Simulation summary

bixbyite indium oxide, Mg(In)-N(O) pair, net charge +1, electron spin 1/2, host In site with 6 bonds to O averaging 2.19 Å, symmetry close to C1 by DD-PBE0 on HSE06 geometries → net unpaired spin on all indium atoms combined 0.00 electrons, net unpaired spin on all magnesium atoms combined 0.01 electrons, net unpaired spin on all nitrogen atoms combined 0.68 electrons, net unpaired spin on all oxygen atoms combined 0.31 electrons